- cubic C (carbon) in Fd-3m, substitutional Fe dopant (Fe_C), charge state 0, 1×10²⁰ defects per cm³: HSE06 (partly with r2SCAN force constants) + T-matrix and Boltzmann transport (remark: the same calculation in r2SCAN missed its lab check; from a small supercell, whose images affect the defect strongly) phonon thermal conductivity at room temperature with mean free paths limited to 20 nm by boundary scattering 64.4 W/(m·K), phonon thermal conductivity at room temperature with mean free paths limited to 100 nm by boundary scattering 176 W/(m·K), phonon thermal conductivity at room temperature with mean free paths limited to 1000 nm by boundary scattering 346 W/(m·K)
- diamond cubic silicon in Fd-3m, Ag at an interstitial site (Ag_i), defects of charge +1, ignoring scattering from mobile carriers: PBEsol (partly with r2SCAN force constants) + T-matrix and Boltzmann transport (remark: the same calculation in r2SCAN missed its lab check on dopants that give free carriers; rough, as it's largely extrapolated to long waves) κL at room temperature with 1 × 10²¹ defects/cm³ 17.7 W/(m·K)
- 4H-silicon carbide in P63mc, Mg dopant on a C site (Mg_C), 4H polytype, C k site, charge state +4, off-site Mg resembling an interstitial-vacancy pair, free-carrier scattering neglected, defect concentration 1×10²⁰ cm⁻³, directionally averaged: HSE06 (partly with r2SCAN force constants) + T-matrix and Boltzmann transport (remark: the same calculation in r2SCAN missed its lab check on dopants that give free carriers; the defect's scattering is probably a little low; from a small supercell, whose images affect the defect strongly; rough, as an atom is too loosely held to be harmonic) phonon thermal conductivity at room temperature with mean free paths limited to 20 nm by boundary scattering 21.9 W/(m·K), phonon thermal conductivity at room temperature with mean free paths limited to 100 nm by boundary scattering 42.7 W/(m·K), phonon thermal conductivity at room temperature with mean free paths limited to 1000 nm by boundary scattering 73.6 W/(m·K)
- hexagonal gallium nitride, Cd dopant on a Ga site (Cd_Ga), charge state -1, free-carrier scattering neglected, directionally averaged: HSE06 (partly with r2SCAN force constants) + T-matrix and Boltzmann transport (remark: the same calculation in r2SCAN missed its lab check on dopants that give free carriers; the defect's scattering is probably a little low) lattice thermal conductivity (LTC) with 1 × 10^17 defects/cm^3 at room temperature 238 W/(m·K), lattice thermal conductivity κL (300 K, 1e18 defects/cm³) 234 W/(m·K), phononic thermal conductivity at room temperature with 1 × 10¹⁹ defects per cubic centimetre 206 W/(m·K), κph (T = 300 K, N_def = 1 × 10²⁰ cm⁻³) 125 W/(m·K), κL at room temperature with 1 × 10²¹ defects/cm³ 50.9 W/(m·K)
- wurtzite aluminum nitride in P63mc, Mn dopant on an Al site (Mn_Al), orientation-averaged, defect charge -1, spin moment 5 μB, concentration 1·10²⁰ cm⁻³, neglecting scattering by free electrons and holes: r2SCAN + T-matrix and Boltzmann transport (remark: this method missed its lab check on dopants that give free carriers; the defect's scattering is probably a little low; leaves out scattering by the defect's spin or reorientation) phonon thermal conductivity at room temperature with mean free paths limited to 20 nm by boundary scattering 29.0 W/(m·K), phonon thermal conductivity at room temperature with mean free paths limited to 100 nm by boundary scattering 60.6 W/(m·K), phonon thermal conductivity at room temperature with mean free paths limited to 1000 nm by boundary scattering 103 W/(m·K)
- monoclinic hafnium oxide in P21/c, Zr dopant on a Hf site (Zr_Hf), neutral, 1e20 defects/cm³, axes a < b < c: r2SCAN + T-matrix and Boltzmann transport (remark: this method missed its lab check; the host's anharmonic force constants fit less well than usual) lattice contribution to the thermal conductivity parallel to a at room temperature 12.8 W/(m·K), b-axis lattice thermal conductivity κ_lat at room temperature 14.1 W/(m·K), κph (⊥ ab, T = 300 K) 10.8 W/(m·K)
- argutite (germanium dioxide), S dopant on an O site (S_O), charge state 0, orientational average: r2SCAN + T-matrix and Boltzmann transport (remark: this method missed its lab check) lattice thermal conductivity (LTC) with 1 × 10^17 defects/cm^3 at room temperature 53.5 W/(m·K), lattice thermal conductivity κL (300 K, 1e18 defects/cm³) 53.3 W/(m·K), phononic thermal conductivity at room temperature with 1 × 10¹⁹ defects per cubic centimetre 51.6 W/(m·K), κph (T = 300 K, N_def = 1 × 10²⁰ cm⁻³) 41.8 W/(m·K), κL at room temperature with 1 × 10²¹ defects/cm³ 20.8 W/(m·K)
- BN in F-43m, interstitial P, charge +3, no free-carrier scattering, 1e20 defects/cm³: PBEsol (partly with r2SCAN force constants) + T-matrix and Boltzmann transport (remark: the same calculation in r2SCAN missed its lab check on dopants that give free carriers; the defect's scattering is probably a little low; from a small supercell, whose images affect the defect strongly) lattice thermal conductivity κL at room temperature with the defect modeled as a massless force-constant perturbation 340 W/(m·K)
- cassiterite (tin dioxide), Fe dopant on a Sn site (Fe_Sn), orientation-averaged, defect charge +1, spin moment 3 μB, concentration 1·10²⁰ cm⁻³, neglecting scattering by free electrons and holes: HSE06 (partly with r2SCAN force constants) + T-matrix and Boltzmann transport (remark: the same calculation in r2SCAN missed its lab check on dopants that give free carriers; leaves out scattering by the defect's spin or reorientation; the change in the bonds probably reaches beyond the atoms calculated) κL (300 K, defect mass perturbation only) 43.4 W/(m·K)
- corundum (alumina), C dopant on an O site (C_O), orientation-averaged, 1E20 defects/cm3, defect charge -1 e, 1 unpaired e⁻, free-carrier scattering not included: PBEsol (partly with r2SCAN force constants) + T-matrix and Boltzmann transport (remark: the same calculation in r2SCAN missed its lab check on dopants that give free carriers; the defect's scattering is probably a little low; leaves out scattering by the defect's spin or reorientation) phonon thermal conductivity at room temperature with defect-induced force-constant changes but no mass difference 33.9 W/(m·K)
- zinc-blende InAs in F-43m, vacancy on As's site, charge +1, no free-carrier scattering, 1e20 defects/cm³: PBEsol (partly with r2SCAN force constants) + T-matrix and Boltzmann transport (remark: the same calculation in r2SCAN missed its lab check on dopants that give free carriers; the defect's scattering is probably a little low; the host's gap nearly or wholly closes in this functional; a lower structure may have been missed; this charge state may not be the stable one) phonon thermal conductivity at room temperature with mean free paths limited to 20 nm by boundary scattering 2.07 W/(m·K), phonon thermal conductivity at room temperature with mean free paths limited to 100 nm by boundary scattering 3.13 W/(m·K), phonon thermal conductivity at room temperature with mean free paths limited to 1000 nm by boundary scattering 4.45 W/(m·K)
- β-silicon nitride in P63/m, Ga dopant on a Si site (Ga_Si), defect charge -1, conc. 1E20 cm-3, w/o free-carrier scattering, directional avg.: HSE06 (partly with r2SCAN force constants) + T-matrix and Boltzmann transport (remark: the same calculation in r2SCAN missed its lab check on dopants that give free carriers; this method makes the pure crystal's conductivity far too high) κL (300 K, defect mass perturbation only) 127 W/(m·K)
- zinc-blende GeSi in F-43m, Nb on Ge's site, ordered model, charge -1, 2 unpaired electrons, no free-carrier scattering, 1e20 defects/cm³: r2SCAN + T-matrix and Boltzmann transport (remark: this method missed its lab check on dopants that give free carriers; leaves out scattering by the defect's spin or reorientation; the real, disordered material conducts heat much less well) κL (300 K, defect mass perturbation only) 112 W/(m·K), phonon thermal conductivity at room temperature with defect-induced force-constant changes but no mass difference 51.5 W/(m·K)
- rhombohedral ZnInGaO4 (indium gallium zinc oxide) in R3m, Ti dopant on a Zn site (Ti_Zn), orientationally averaged, ordered configuration, 1×10²⁰ cm⁻³ defects in the +2 charge state, without scattering by free carriers: r2SCAN + T-matrix and Boltzmann transport (remark: this method missed its lab check on dopants that give free carriers; the real, disordered material conducts heat much less well) κL (300 K, defect mass perturbation only) 24.4 W/(m·K)
- monoclinic gallium oxide, Se dopant on an O site (Se_O), 3-fold O site with 2 octahedral Ga neighbors, q = 0, defect density 1e20 cm^-3, cell with b < c < a: PBEsol (partly with r2SCAN force constants) + T-matrix and Boltzmann transport (remark: the same calculation in r2SCAN missed its lab check) lattice contribution to the thermal conductivity parallel to a at room temperature 11.5 W/(m·K), b-axis lattice thermal conductivity κ_lat at room temperature 18.0 W/(m·K), κph (⊥ ab, T = 300 K) 15.0 W/(m·K)
- cubic gallium arsenide, Se dopant on an As site (Se_As), [defect] = 1×10²⁰ cm⁻³, q = +1, ignoring scattering from mobile carriers: r2SCAN + T-matrix and Boltzmann transport (remark: this method missed its lab check on dopants that give free carriers; the defect's scattering is probably a little low) phonon thermal conductivity at room temperature with defect-induced force-constant changes but no mass difference 38.4 W/(m·K)